Calculated properties

Q: What does GGA-PBE give for CuNi in P4/mmm, #123 (remark: doubtful: it includes the strain energy of another functional's geometry)?
A: The formation energy is 0.03 eV/atom.

Q: What does GGA-PBEsol give for TiNbCo<sub>2</sub>Si<sub>2</sub> in P2<sub>1</sub>/m, #11 (remark: doubtful: it includes the strain energy of another functional's geometry)?
A: The formation energy is -0.84 eV/atom.

Q: What does PBE+U give for RbIn<sub>2</sub>FeF<sub>10</sub> in Pmma, #51?
A: The formation energy is -2.84 eV/atom.

Task: estimate the GGA-PBEsol result for YSc<sub>3</sub>GaN<sub>5</sub> in Cm, #8.
Answer: formation energy -1.59 eV/atom